- SiGe in #51, -1% biaxial strain in the (001) plane: GFN1-xTB (tight binding) calculated band gap 0.00 eV [experiment: Si0.5Ge0.5 (alloy, amorphous): optical gap 1.43 eV (film, hydrogenated a-Si,Ge:H, about 50 at.% Ge, magnetron sputtered, Tauc plot)]
- Cd$_2$AsI in #156, +3% shear strain between [0001] and [1-100]: PBE+D3(BJ) calculated band gap 0.00 eV
- Sc$_2$InAlO$_6$ in #187: PBEsol calculated band gap 2.50 eV
- GeSiCSn in #31, +1% uniaxial strain along [001]: LDA (remark: doubtful: so small a gap may close between the k-points) calculated band gap 0.03 eV
- Zr$_3$TaAl$_2$C$_2$ in #156, +1.5% uniaxial strain along [0001], other dimensions held: r2SCAN calculated band gap 0.00 eV
- Mg$_2$SnSe$_6$S, 2D slab: HSE06@PBE calculated band gap 2.44 eV
- GeSiO$_4$ in #65, at 6 GPa: GW (G₀W₀@PBE) calculated band gap 5.55 eV
- In$_2$AlP$_2$As in #8, -1% uniaxial strain along [010]: PBEsol calculated band gap 0.84 eV